Computed values

bare (-111) surface of monoclinic HfO2, band of the symmetric Mo-F stretch of F bonded to Mo (one mode per cell) at the reacting site after the step MoF6 → MoF5* + F*, simulation cell of 1.3 nm²
functional: rev-vdW-DF2
remark: such values missed their lab check in r2SCAN+rVV10; other bonds also changed, which the equation doesn't show; the product may have lower forms
harmonic vibrational frequency: 677 1/cm

alpha-cristobalite SiO2 (101) surface carrying 4.9 × 10¹⁴ single silanols/cm², loss peak (mostly the free O-H stretch of hydrogen-bonded OH2 bonded to Mg) in the infrared difference spectrum (after less before, reacting groups only, field normal to the surface, 20 cm-1 line width) of the step Mg-O-H* + Hf(NMe2)4 → Mg-O-Hf(NMe2)3* + HNMe2 (earlier: MgCp2 binds at O-H and loses Cp as CpH, then H2O replaces the grafted group's Cp with OH, releasing CpH), simulation cell of 1.6 nm²
functional: r²SCAN+rVV10
remark: such values missed their lab check in r2SCAN+rVV10; other bonds also changed, which the equation doesn't show; the product may have lower forms
harmonic vibrational frequency: 3831 1/cm

otherwise H-saturated Si(110) surface, band of the symmetric C-H stretch of CH3 bonded to Ge (one mode per cell) at the reacting site before the step CH3* + H* → CH4(g) (at two bonded surface atoms (Ge-CH3 and Ge-H)), simulation cell of 1.3 nm²
functional: r²SCAN+rVV10
harmonic vibrational frequency: 3035 1/cm
Morse-corrected vibrational frequency: 2908 1/cm
harmonic frequency of the deuterated isotopologue (D replacing H): 2175 1/cm

clean Mo(110), band of the antisymmetric deformation of CH3 bonded to three Mo (mixed with the umbrella of CH3 bonded to three Mo; the lower in wavenumber of 2 such; one mode per cell) at the reacting site after the step OMe* → O* + CH3* (earlier: OMe is adsorbed alone), simulation cell of 1.1 nm²
functional: rev-vdW-DF2
remark: such values missed their lab check in r2SCAN+rVV10; the product may have lower forms
harmonic vibrational frequency: 1226 1/cm

hydroxyl-covered (0001) face of alpha-Al2O3 with 15.3 bridged OH groups/nm², band of the antisymmetric Al-O stretch of O bonded to two Al and Hf (mixed with the skeletal bend at Hf bonded to Cl and three O; 3 modes per cell) at the reacting site after the step O-H* + (O)2HfCl2* → (O)3HfCl* + HCl (earlier: HfCl4 binds at O-H and loses Cl as HCl, then the grafted group loses Cl as HCl to another O-H), simulation cell of 1.4 nm²
functional: rev-vdW-DF2
remark: such values missed their lab check in r2SCAN+rVV10; the product may have lower forms; less sure, as it couples to atoms that were held
intensity-weighted mean harmonic frequency: 623 1/cm

2H-WS2, Mo–H defect pair (Mo_W–H_i), 2H polytype, at the measured lattice, charge 0, Cs symmetry, local vibrational mode: the 3rd highest of 4, a bend or wag of H across its bond to S
functional: RPBE
harmonic frequency: 545 1/cm

GaN, Ge–Mg defect pair (Ge_Ga–Mg_Ga), charge 0, C1 symmetry, local vibrational mode: the 2nd highest of 4, in a phonon gap
functional: PBEsol at r²SCAN's lattice
remark: its lab check passed, but had no case like this
harmonic frequency: 366 1/cm

GaP, Cd–Si defect pair (Cd_Ga–Si_Ga), charge 0, Cs symmetry, local vibrational mode: the 2nd highest of 3
functional: PBEsol at r²SCAN's lattice
ω_harm (64-site cell, 1 k-point): 446 1/cm